DFT results

| Compound | Case | Theory | Remark | Result |
|---|---|---|---|---|
| Pt diffusion along the Σ5 (310)[001] symmetric tilt grain boundary in fcc Rh | - | RPBE | the same calculation in r2SCAN missed its lab check | Arrhenius activation energy for diffusion along [13̄0], including any point-defect formation term 1.51 eV |
| a-Ga-Zn-O (cation ratio Ga:Zn = 2:1) | O atom (bonded to 1 Ga and 2 Zn; 3.19 Å from the defect) at interstitial H (charge -1; as H on metal; nearest metals Zn at 1.7 Å, Zn at 1.7 Å, Ga at 2.5 Å, Ga at 3.1 Å and Ga at 3.3 Å) | LAK on r²SCAN geometries | such values missed their lab check; a learned potential made the glass; usually not the lowest form at this charge; includes a lasting rearrangement of the glass | nuclear quadrupole coupling constant C_Q of ¹⁷O 4.35 MHz |